Simulation summary

According to r²SCANh, monoclinic PtI$_2$Br in C2/c has a calculated E$_g$ of 0.90 eV.

At the PBEsol+SOC level, the (001) face of orthorhombic CoNiSi in Pnma (3.5 Å thick) shows an average DOS within approximately ±0.2 eV of the Fermi level of 1.336 states/eV per atom, a largest atomic spin magnetic moment of 0.701 μ_B and a largest single-atom μ$_{orb}$ (magnitude) of 0.069 μ_B.

At the HISS level, the (110) face of tetragonal NbW$_2$Ge$_2$Si$_4$ in I4mm (9.2 Å thick) shows a workfunction of 4.29 eV.

At the HSE06 hybrid DFT level, Na replacing Ca in tetragonal Ca$_2$PdZn$_4$Si$_3$ in P-4m2 (1 out of 8) shows an energy of substitution of 1.60 eV.